DFT results

With r2SCAN+DMFT at 600 K with no U on the anions, we obtain for tetragonal Hf2TiN3 [#139] an optical spectral weight ratio SW_DMFT/SW_band (0.5 eV cutoff) of 92 %, a light transmittance τ_v (10 nm film, DMFT) of 48 %, a DMFT solar absorptance of a flat metal surface of 25 %, a DMFT absorption coefficient at 633 nm of 75.7 per μm, a reflectivity at 633 nm (DMFT) of 81 % and a paramagnetic gap from the DMFT optics calculation of 0.0 eV. Calculations on Ba3LaTi4O12 [P63/mmc] with r2SCAN+DMFT at 600 K with no U on the anions yield an optical spectral weight ratio SW_DMFT/SW_band (0.5 eV cutoff) of 87 %, a DMFT-calculated visible light transmission (VLT) through a 10 nm metal layer of 93 %, a DMFT solar absorptance of a flat surface of 84 %, a DMFT absorption coefficient at 5000 nm of 16.1 per μm, a reflectivity at 5000 nm (DMFT) of 78 % and a paramagnetic gap from the DMFT optics calculation of 0.0 eV.